Computed values

| crystal | functional | remark | result |
|---|---|---|---|
| a-Ti-Si-Ta-O (cation ratio Ti:Si:Ta = 57:29:14) | r²SCAN+rVV10 | a learned potential made the glass | mass density 3.94 g cm⁻³ |
| amorphous germanium-arsenic-tellurium-sulfur (24 at.% Ge, 30 at.% As, 26 at.% Te and 20 at.% S) | r²SCAN+rVV10 | a learned potential made the glass | average As Born effective charge Z* 0.34 e; average Ge Born effective charge Z* 2.20 e; average S Born effective charge Z* -1.95 e; average Te Born effective charge Z* -0.95 e |